a-InGaZnO₄ cooled at a rate of 3 × 10¹² K/s, O atom (bonded to 2 In, 1 Ga and 1 Zn; to 2 In and 1 Ga without the defect; 3.56 Å from the defect) at interstitial H (charge -1; as a hydroxyl; nearest metals Ga at 2.4 Å, Zn at 2.6 Å, Ga at 2.6 Å, In at 2.7 Å and In at 2.9 Å) by r2SCAN (remark: not checked against measurements; a learned potential made the glass; metals trap two of the electrons, and in HSE06 such forms are almost never as stable as charge +1; includes a lasting rearrangement of the glass; without the cell's charged background, about 0.2 eV higher per unit of positive charge; with the core hole its sign may differ) -> initial-state oxygen 1s core-electron binding energy minus its mean value in the film without defects 0.18 eV, ΔEB(O 1s, initial state) with respect to the same site in the defect-free cell -0.12 eV